Computed values

Measurements on HfB2 (P6/mmm) find a formation enthalpy of -328.9 kJ/mol (hexagonal, 298 K). Within PET-OMat-S (machine-learned potential), AlB2-type hafnium diboride is found to have an E_form of -1.00 eV per atom.